When SrMg2As2 (0001) (space group No. 164) (outermost layer Mg, subsurface As) is calculated with r²SCAN+rVV10, the tensile surface stress averaged over directions is 0.8 N/m.
When PrSbTe (100) (space group No. 129) (outermost layer PrSbTe, subsurface PrSbTe) is calculated with r²SCAN+rVV10, the tensile surface stress averaged over directions is 0.6 N/m.
When SrPtAl2 (010) (space group No. 63) (outermost layer Sr, subsurface 2 Al) is calculated with r²SCAN, the tensile surface stress averaged over directions is 0.2 N/m.
When CsAgUTe3 (010) (space group No. 63) (outermost layer half a layer of Cs, subsurface 2 Te) is calculated with r²SCAN+rVV10, the tensile surface stress averaged over directions is 0.0 N/m.